formula, space group, case, method, remark, mean density of states in a window of roughly ±0.4 eV centred on EF [states/eV per atom]
AlB2-type magnesium diboride, "P6/mmm, hexagonal", "Zr at the Mg position (Zr_Mg), 1 in every 24 substituted", AM05, -, 0.217
Zr2TiMo3N6, P312, "O substituting for N, 1 in 18", r2SCAN+D3(BJ)-ATM, "doubtful: the cells may differ in a second way, such as a distortion that only some of them made, so their differences needn't come from the stated change", 0.313